{"compound": "Ag2Cd2Ga2TeSe5", "space_group": "P1, triclinic", "method": "PBEsol", "mixing energy relative to AgCdGaTe3 and AgCdGaSe3 in the Cc structure [meV per atom]": -0.786}